{"compound": "WO2Cl2 adsorbed on Si-terminated tetragonal WSi2(112) precovered with 4.8 CH3 per nm²", "system": "supercell area of 1.24 nm²", "method": "RPBE//rev-vdW-DF2", "remark": "a rough estimate, and no saddle", "adlayer penetration energy, referenced to the gas-phase molecule [eV]": 1.95}
{"compound": "Si2H6 adsorbed on Si-terminated TaSi2(10-12) precovered with 9.2 Cl per nm²", "system": "supercell area of 1.53 nm²", "method": "optB88-vdW//rev-vdW-DF2", "remark": "may include a further rebuilding of the surface; the layer is metastable; a rough estimate, and no saddle", "adlayer penetration energy, referenced to the gas-phase molecule [eV]": 1.26}
{"compound": "SiH3CH3 adsorbed on Si-terminated Mo3Si(110) precovered with 5.9 I per nm²", "system": "supercell area of 1.35 nm²", "method": "rev-vdW-DF2", "remark": "a rough estimate, and no saddle; the path's top lies elsewhere", "adlayer penetration energy, referenced to the gas-phase molecule [eV]": 1.21}
{"compound": "AlH3(N(CH3)3) adsorbed on Ru(0001) precovered with 3.1 Me-amd per nm²", "system": "1.59 nm² cell, Me-amd: N,N'-dimethylacetamidinate", "method": "r2SCAN+rVV10//rev-vdW-DF2", "remark": "a rough estimate, and no saddle", "adlayer penetration energy, referenced to the gas-phase molecule [eV]": -0.03}